Calculated properties

- clean β-Ga2O3(010) surface, etch step (*F)(*O)2(*OH)GaF2 → the surface without it + GaF3(g) (GaF3 leaving; once the site has reacted with 3 HF), simulation cell of 1.37 nm²: HSE06-D3(BJ)//r²SCAN+rVV10 (remark: not checked against measurements; it's only for a move to another site; the surface is metastable, as it has a lower form) energy of reaction to the adsorbed products, before desorption 0.74 eV
- surface reaction SiF_ads → F_ads + Si_ads on the mixed Co–Si termination of CoSi2(110): r²SCAN+rVV10//rev-vdW-DF2 (remark: not checked against measurements) reaction energy with each species adsorbed separately 0.70 eV
- the reaction CHCC* → CCC* + H* on Al/Ru-terminated RuAl(110): r²SCAN+rVV10//rev-vdW-DF2 (remark: not checked against measurements; the slab's lower magnetic state isn't used) reaction energy with each species adsorbed separately 0.06 eV
- bare Rh(111), reaction MoCl4* → MoCl3* + Cl* (further dissociation; following MoCl5 → MoCl4* + Cl*; the grafted Mo is bonded to three Rh of the surface), 0.99 nm² cell: r²SCAN+rVV10 (remark: not checked against measurements; r2SCAN+rVV10's magnetism here may be an artefact) reaction energy ΔE 0.26 eV, ΔE to the best-site product found -0.09 eV